Calculated properties

Ge₂Si₂C(010) surface in No. 8, 3.6 Å film
functional: r²SCAN
electron affinity: 4.2 eV